r2SCAN+SOC run on Mn2GaGe (I4mm, #107) finished: magnetic anisotropy constant = -0.75 MJ/m³, magnetic anisotropy energy = -0.15 meV per magnetic atom
r2SCAN+SOC run on D023 MnPd3 finished: orbital moments (spins along c, Mn) = 0.013 μB, orbital moments (spins along a, Mn) = 0.014 μB
DFT (r2SCAN) run on Ag4CdGe2S7 (Cc, #9) finished: rms displacement along one axis at 298 K (Ag) = 0.200 Å, rms displacement along one axis at 298 K (Cd) = 0.148 Å, rms displacement along one axis at 298 K (Ge) = 0.108 Å, rms displacement along one axis at 298 K (S) = 0.134 Å
DFT (r2SCAN) run on CsCrP2S7 (C2, #5), at 300 K finished: lattice thermal conductivity within one 100 nm grain (a) = 1.4 W/(m K), lattice thermal conductivity within one 100 nm grain (b) = 0.73 W/(m K), lattice thermal conductivity within one 100 nm grain (c) = 0.20 W/(m K)
DFT (r2SCAN) run on LaYPtGa (Amm2, #38) finished: field gradient Vzz (Pt) = -33.9 ×10²¹ V/m², field gradient's asymmetry (Pt) = 0.79
DFT (r2SCAN) run on Li2Mg2IrAuIn2 (P-4m2, #115) finished: quadrupole coupling size (Ir) = 10.4 MHz, highest NQR line (Ir) = 5.18 MHz, field gradient Vzz (Au) = 1.31 ×10²¹ V/m², field gradient's asymmetry (Au) = 0.00, quadrupole coupling size (Au) = 17.3 MHz, highest NQR line (Au) = 8.66 MHz
DFT (r2SCAN) run on Dy3Co11B4 (P6/mmm, #191) finished: states at the Fermi level per eV per atom of its element (Dy 5d) = 0.22, states at the Fermi level per eV per atom of its element (Co 3d) = 0.56, states at the Fermi level per eV per atom of its element (B 2p) = 0.18
DFT (r2SCAN) run on Co5Ni4Pt4 (I4/m, #87) finished: field gradient Vzz (Pt) = 4.63 ×10²¹ V/m², field gradient's asymmetry (Pt) = 0.28
r2SCAN+rVV10 run on HfC(110) covered by V(110) finished: work of separation = 5.04 J/m², work of adhesion (at most twice the metal's surface energy) = 5.04 J/m², contact angle = 44 degrees
r2SCAN+SOC run on Fe6NiGe (C2/m, #12) finished: orbital moments (spins along [0.19 0 1], Ni) = 0.072 μB, orbital moments (spins along [1 0 0.21], Ni) = 0.066 μB
DFT (r2SCAN) run on NaCa3IrO6 (R-3c, #167), Mössbauer hyperfine parameters of 193Ir finished: quadrupole splitting (Ir) = 3.84 mm/s, field gradient Vzz (Ir) = 24.6 ×10²¹ V/m², field gradient's asymmetry (Ir) = 0.24
r2SCAN+SOC run on SrYCuTe2S (Cmcm, #63) (remark: The undoped crystal's own electrons and holes change the coefficient by 10 μV/K or more up to 10¹⁸ per cm³ at 900 K, and the second set's often at heavier doping and lower temperature too. Those values hang on the gap, and on giving electrons and holes the same relaxation time. r2SCAN usually makes a gap too narrow. HSE06 gives these bands a gap of 1.04 eV) finished: undoped Seebeck coefficient (c, 300 K) = -389 μV/K